Computed values

Compound & Symmetry & System & Method & Seebeck coefficient α for a doping density of 1e+18/cm³ at 300 K [uV/K] & Seebeck coefficient α for a doping density of 1e+19/cm³ at 300 K [uV/K] & Seebeck coefficient α for a doping density of 1e+20/cm³ at 300 K [uV/K] & Seebeck coefficient α for a doping density of 1e+21/cm³ at 300 K [uV/K] \\
\hline
orthorhombic SrSi$_2$O$_5$ & Cmce & p-type carriers & r²SCAN+SOC & 658 & 460 & 264 & 81 \\
rhombohedral LuBi$_3$O$_6$ & R$\bar{3}$ & electrons in the conduction band & HSE06+SOC & -616 & -418 & -227 & -71 \\